First-principles data

wurtzite GaN with Gd on 16.7% of the cation sites, (0001) film at +1% biaxial strain, one quasi-random Ga40Gd8N48 cell by PBEsol (remark: the same calculation in r2SCAN+rVV10 missed its lab check) -> optical permittivity perpendicular to c 6.48, optical permittivity along c 6.56